DFT results

MgHgSiGeAs4 (space group I-4) was studied in r2SCAN+D3(BJ), where its electron effective mass m* equals 0.07 m_0.

Al3GaGeO8 (space group Cm) was studied in GGA-PBEsol, where its electron effective mass m* equals 0.36 m_0.

Within r2SCAN+SOC, triclinic ordered PtI0.75Br1.25 (space group P1) is found to have an electron effective mass m* of 0.96 m_0.

Within r²SCAN, tetragonal ordered Cd0.25Mg0.75O (space group P-4m2) is found to have an electron effective mass m* of 0.36 m_0.

monoclinic MgTa2O6 (magnesium tantalate) (space group C2/m) was studied in HSE12s+SOC (remark: doubtful), where its electron effective mass m* equals 1.51 m_0.

orthorhombic Rb2Cs2TeHI (space group Imm2) was studied in GGA-PBEsol, where its electron effective mass m* equals 0.45 m_0.

Within GGA-PBEsol, hexagonal LaScO3 (lanthanum scandate) (space group P-6m2) is found to have an electron effective mass m* of 0.52 m_0.

Within r2SCAN+D4, monoclinic Cu2ThSr2S5 (space group C2/m) is found to have an electron effective mass m* of 0.58 m_0.